Simulation summary

orthorhombic BaSr₂Ga₂ in Cmc2₁ by r2SCAN+rVV10 → average QTAIM atomic volume of Ba 39.5 Å3, average QTAIM atomic volume of Sr 35.8 Å3, average QTAIM atomic volume of Ga 39.4 Å3
tetragonal LaPd₄Ga₈ in I4/mmm by DFT (r2SCAN) → average QTAIM atomic volume of La 21.2 Å3, average QTAIM atomic volume of Pd 18.0 Å3, average QTAIM atomic volume of Ga 15.5 Å3
hexagonal LiMg₄Fe₂H₁₃ in P6₃/mmc by DFT (r2SCAN) → average QTAIM atomic volume of Li 3.8 Å3, average QTAIM atomic volume of Mg 5.4 Å3, average QTAIM atomic volume of Fe 11.6 Å3, average QTAIM atomic volume of H 8.2 Å3
hexagonal SrAg₆In₄ in P6̄ by DFT (r2SCAN) → average QTAIM atomic volume of Sr 21.3 Å3, average QTAIM atomic volume of Ag 21.7 Å3, average QTAIM atomic volume of In 23.1 Å3
post-perovskite Al₂O₃ by DFT (r2SCAN) → average QTAIM atomic volume of Al 3.2 Å3, average QTAIM atomic volume of O 11.5 Å3
rhombohedral SrMg₃ in R3̄m by DFT (r2SCAN) → average QTAIM atomic volume of Sr 24.4 Å3, average QTAIM atomic volume of Mg 31.4 Å3
orthorhombic Zr₂Be₂Zn in Cmmm by DFT (r2SCAN) → average QTAIM atomic volume of Zr 16.2 Å3, average QTAIM atomic volume of Be 8.7 Å3, average QTAIM atomic volume of Zn 21.1 Å3
monoclinic Rb₃ScSb₂Se₆ in C2/m by r2SCAN+rVV10 → average QTAIM atomic volume of Rb 28.0 Å3, average QTAIM atomic volume of Sc 11.2 Å3, average QTAIM atomic volume of Sb 22.4 Å3, average QTAIM atomic volume of Se 35.3 Å3
Chevrel-phase CuMo₃S₄ in P1̄ by DFT (r2SCAN) → average QTAIM atomic volume of Cu 13.0 Å3, average QTAIM atomic volume of Mo 13.1 Å3, average QTAIM atomic volume of S 21.1 Å3
monoclinic K₂AgFeCl₆ in P2₁/c by r2SCAN+U+rVV10 → average QTAIM atomic volume of K 20.7 Å3, average QTAIM atomic volume of Ag 18.3 Å3, average QTAIM atomic volume of Fe 9.3 Å3, average QTAIM atomic volume of Cl 29.2 Å3
tetragonal Ti₂Ir₂Cu₂GaAl in P4̄m2 by DFT (r2SCAN) → average QTAIM atomic volume of Ti 9.2 Å3, average QTAIM atomic volume of Ir 24.1 Å3, average QTAIM atomic volume of Cu 13.2 Å3, average QTAIM atomic volume of Ga 12.5 Å3, average QTAIM atomic volume of Al 6.0 Å3
monoclinic Na₃H₂F in C2/c by DFT (r2SCAN) → average QTAIM atomic volume of Na 9.1 Å3, average QTAIM atomic volume of H 16.9 Å3, average QTAIM atomic volume of F 17.6 Å3
tetragonal TiCoPt₂ in I4/mmm by DFT (r2SCAN) → average QTAIM atomic volume of Ti 8.8 Å3, average QTAIM atomic volume of Co 11.2 Å3, average QTAIM atomic volume of Pt 18.3 Å3
tetragonal BaMg₈Ag₄ in I4/mmm by DFT (r2SCAN) → average QTAIM atomic volume of Ba 28.9 Å3, average QTAIM atomic volume of Mg 12.3 Å3, average QTAIM atomic volume of Ag 40.0 Å3
ZrAu2 in I4/mmm by DFT (r2SCAN) → average QTAIM atomic volume of Zr 13.5 Å3, average QTAIM atomic volume of Au 21.4 Å3
trigonal NaTl₂AlBr₆ in P3̄m1 by r2SCAN+rVV10 → average QTAIM atomic volume of Na 9.1 Å3, average QTAIM atomic volume of Tl 34.3 Å3, average QTAIM atomic volume of Al 5.0 Å3, average QTAIM atomic volume of Br 36.9 Å3